## rearranged form of fluorinated monoclinic HfO2(-111), with F, then modified (O replaced by 2 F: 4.6 per nm²), recoil ejection of HfF4 from the surface, whole-group outward normal kick of HfF4 (shared ligands counted), surface bonds 2 Hf-F + 2 F-Hf, Hf depth 1.26 Å below the highest atom, 1.31 nm² cell at 0 K
r2SCAN molecular dynamics results
remark: not checked against measurements; may be off, as the trajectory didn't conserve energy well
estimated outward kinetic energy of the ejected HfF4 after a recoil of 4.253 eV: 0.01 eV